ZnInGaO$_{4}$ (indium gallium zinc oxide) (#160), Nb-for-In substitution (Nb$_{In}$) by DD-RSH-CAM → nearest-neighbour Nb–O distance, charge state +2 1.95 Å, displacement of Nb from the lattice site in charge state +2 0.09 Å, nearest-neighbour Nb–O distance, charge state +1 2.05 Å, displacement of Nb from the lattice site in charge state +1 0.03 Å
alpha-tellurium dioxide (#92), Nb-for-Te substitution (Nb$_{Te}$) by HSE06 → nearest-neighbour Nb–O distance, charge state +1 1.76 Å, displacement of Nb from the lattice site in charge state +1 0.24 Å, nearest-neighbour Nb–O distance, charge state -1 1.79 Å, displacement of Nb from the lattice site in charge state -1 0.13 Å
ferroelectric orthorhombic hafnium oxide, Nb-for-Hf substitution (Nb$_{Hf}$) by DD-RSH-CAM → nearest-neighbour Nb–O distance, charge state -3 2.14 Å, displacement of Nb from the lattice site in charge state -3 0.52 Å, nearest-neighbour Nb–O distance, charge state -4 2.12 Å, displacement of Nb from the lattice site in charge state -4 0.61 Å, nearest-neighbour Nb–O distance, charge state -5 2.11 Å, displacement of Nb from the lattice site in charge state -5 0.65 Å
monoclinic ZrO2 (P21/c), Nb on Zr's site by HSE06 → nearest-neighbour Nb–O distance, charge state +1 1.92 Å, displacement of Nb from the lattice site in charge state +1 0.04 Å, nearest-neighbour Nb–O distance, charge state 0 2.01 Å, displacement of Nb from the lattice site in charge state 0 0.03 Å, nearest-neighbour Nb–O distance, charge state -1 2.11 Å, displacement of Nb from the lattice site in charge state -1 0.06 Å
β-Ga2O3 (C2/m), Nb on Ga's site, on the 4i site with 6 O neighbours at a mean 2.00 Å by r2SCAN → nearest-neighbour Nb–O distance, charge state +2 1.91 Å, displacement of Nb from the lattice site in charge state +2 0.11 Å, nearest-neighbour Nb–O distance, charge state +1 1.98 Å, displacement of Nb from the lattice site in charge state +1 0.05 Å